| Compound | Space group | System | Functional | Remark | Result |
|---|---|---|---|---|---|
| NbNi5 | F-43m, #216 | at 2 gigapascals | LDA | - | density of states within about 0.2 eV of the Fermi energy 0.734 states/eV per atom |
| SnZrGe2O7 | C2, #5 | - | HSE06 | without LO-TO splitting | highest optical phonon frequency at Γ 901 cm-1 |